First-principles data

1. the gas-phase dissociative electron attachment e⁻ + WHF4 → WHF3⁻ + F: PBE0-D3(BJ)//ωB97X-D3(BJ) (remark: not checked against measurements; a ground state's spin is unsure) thermochemical threshold at 0 K 3.55 eV